Calculated properties

When the point defect Co_{Cu} in stannite copper cadmium tin selenide [No. 121] (1 of 8 replaced) is calculated with DFT-r2SCAN (remark: doubtful: the moment doesn't fit the electron count, so bands are partly filled on this k-mesh), the computed HOMO-LUMO energy gap ΔE_HL is 0.000 eV.

When the point defect Ge_{B} (site 1 of 2) in InAl₃B₂As₆ [No. 1] (1 of 4 replaced) is calculated with DFT-HSE06, the computed HOMO-LUMO energy gap ΔE_HL is 0.000 eV.

We ran DFT-HSE06 on the point defect Neᵢ⁰ in Cs₂V₅O₁₃ [No. 107] (simulation box of 40 atoms) and found that its computed HOMO-LUMO energy gap ΔE_HL is 2.208 eV, its net magnetic moment of the simulation cell (spin only) is 2 μB and its largest atomic spin magnetic moment is 0.707 μB.

We ran DD-RSH-CAM on the point defect V_{Ge}⁰ in Ti₃GeO₈ [No. 115] (simulation box of 48 atoms) and found that its computed HOMO-LUMO energy gap ΔE_HL is 3.030 eV, its net magnetic moment of the simulation cell (spin only) is 4 μB and its largest atomic spin magnetic moment is 0.858 μB.